DFT results

ωB97X-D3(BJ) run on gaseous RuF3(NH2)⁻, quartet, anion of: amidotrifluororuthenium finished: shortest Ru–F bond length (central atom to ligand) = 1.906 Å, maximum Ru–F distance (central atom to ligand) = 1.937 Å, R_Ru–N = 1.943 Å, smallest F–Ru–F valence angle = 92 °, largest ∠F–Ru–F = 177 °, smallest F–Ru–N valence angle = 88 °